First-principles data

NbTa3Si4 (Pmmm, orthorhombic), P = 20 GPa
functional: DFT-PBE
density of states within about 0.2 eV of the Fermi level: 0.392 states/eV per atom